Calculated properties

Within HSE06 ΔSCF on r²SCAN+rVV10 geometries, an In atom (bonded to 3 Cl, and to O of the surface) of intact adsorbed InCl3 on Si(100)(2×1) with 0.5 ML OH and 0.5 ML H paired on each dimer, with OH confined to one side of the row (adsorbate coverage of 0.85 per nm²) (remark: not checked against measurements; the surface is metastable, as it has a lower form; less sure, as electrons probably drifted into a level that the hole pulls down) is found to have an In 3d5/2 binding energy shift relative to In bonded to 3 Cl in gas-phase InCl3 of -2.81 eV.
An In atom (bonded to 3 C, and to O of the surface) of intact adsorbed InMe3 on clean (001) face of HfO2 in the monoclinic phase (adsorbate coverage of 0.95 per nm²) was studied in r²SCAN ΔSCF on r²SCAN+rVV10 geometries (remark: not checked against measurements; the surface is metastable, as it has a lower form), where its In 3d5/2 chemical shift with respect to In bonded to 3 C in trimethylindium (TMI) vapor equals -0.29 eV, its ΔEIS(In 3d5/2) relative to In bonded to 3 C in gaseous InMe3 equals 0.86 eV and its screening contribution to the In 3d5/2 binding-energy shift relative to gas-phase TMIn (In bonded to 3 C) equals -1.15 eV.
Within r²SCAN ΔSCF on r²SCAN+rVV10 geometries, an In atom (in C4H10InO3; bonded to O and C, and to 2 O of the surface) of the adsorbed product of the step O-InEt2* + O3 → O-InEt(OOOEt)* (earlier: InEt3 binds at O-H and loses Et as C2H6) on α-cristobalite SiO2(101) with 4.9 Q³ silanols/nm² (adsorbate coverage of 0.61 per nm²) (remark: not checked against measurements; the product may have lower forms) is found to have a core-level In 3d5/2 binding-energy shift (relative to In bonded to 3 C in gaseous InEt3) of 0.79 eV, an initial-state part of the In 3d5/2 shift (relative to In bonded to 3 C in gaseous InEt3) of 1.20 eV and a final-state (screening) part of the In 3d5/2 shift (relative to In bonded to 3 C in gaseous InEt3) of -0.41 eV.
Within PBEsol ΔSCF on r²SCAN+rVV10 geometries, a surface In atom (bonded to 2 P, and to F and Cl of the adsorbate; 0.7 Å below the adsorbate-free surface's top heavy atom) beside reacted ClF3 (split into Cl (on In and P), 2 × F (on In) and F (on P)) on clean InP(110) surface (adsorbate coverage of 0.68 per nm²) (remark: its lab check passed, but had no case like this; other products may be lower) is found to have an In 3d5/2 relative binding energy (substrate line set to zero) of 0.59 eV.
An In atom (in CH3In; bonded to C, and to 4 Cu of the surface) of reacted InMe3 (split into CH3In (on Cu) and 2 × CH3 (on Cu)) on bare Cu(100) surface (adsorbate coverage of 0.99 per nm²) was studied in PBEsol ΔSCF on r²SCAN+rVV10 geometries (remark: not checked against measurements; other products may be lower), where its work-function-corrected In 3d5/2 core-level shift relative to In bonded to 3 C in gaseous InMe3 (adsorbate-free surface Φ added) equals -1.67 eV.
A surface In atom (bonded to 5 O; 3.8 Å below the adsorbate-free surface's top heavy atom) beside the adsorbed product of the step O-H* + O-AlMeCl* → (O)2AlCl* + CH4 (earlier: AlMe2Cl monomer binds at O-H and loses Me as CH4) on non-crystalline InGaZnO4 carrying 6.9 OH per nm² of surface (adsorbate coverage of 0.86 per nm²) was studied in PBEsol ΔSCF on r²SCAN+rVV10 geometries (remark: its lab check passed, but had no case like this; one small patch, and a learned potential made the glass; the surface is metastable, as it has a lower form; the product may have lower forms), where its In 3d5/2 relative binding energy (substrate line set to zero) equals 0.18 eV.
An In atom (in Cl2In; bonded to 2 Cl, and to Ta of the surface) of reacted InCl3 (split into Cl2In (on Ta) and Cl (on Ta)) on distorted form of the adsorbate-free c-TaN(100) surface (adsorbate coverage of 0.65 per nm²) was studied in RPBE ΔSCF on r²SCAN+rVV10 geometries (remark: not checked against measurements; the thin slab distorts; the surface is metastable, as it has a lower form; the slab is probably too thin, so it may be 0.4 eV off; other products may be lower), where its work-function-corrected In 3d5/2 binding energy shift vs. In with 3 bonded Cl neighbours in InCl3 vapour (Φ of the adsorbate-free surface added) equals -5.58 eV.
Within r²SCAN ΔSCF on r²SCAN+rVV10 geometries, a surface In atom (bonded to 2 As, and to F and Cl of the adsorbate; 0.7 Å below the adsorbate-free surface's top heavy atom) beside reacted ClF3 (split into Cl (on As and In), F (on Ga), F (on In) and F (on Ga and In)) on bare In0.5Ga0.5As(110) (coverage 0.69 per nm²) (remark: its lab check passed, but had no case like this; the alloy is an ordered stand-in; other products may be lower) is found to have an In 3d5/2 relative binding energy (substrate line set to zero) of 0.61 eV, an initial-state part of BE(In 3d5/2) − BE(substrate In 3d5/2) of 0.24 eV and a final-state component of the In 3d5/2 CLS (referenced to the substrate line) of 0.37 eV.
Within HSE06 ΔSCF on r²SCAN+rVV10 geometries, a surface In atom (bonded to 5 O, and to Cl of the adsorbate; 0.9 Å below the adsorbate-free surface's top heavy atom; one of 2 alike) beside reacted HCl (split into Cl (on In) and H (on O)) on In2O3(111) (bixbyite, clean surface) (adsorbate coverage of 0.56 per nm²) (remark: its lab check passed, but had no case like this; other products may be lower) is found to have an In 3d5/2 relative binding energy (substrate line set to zero) of 0.23 eV.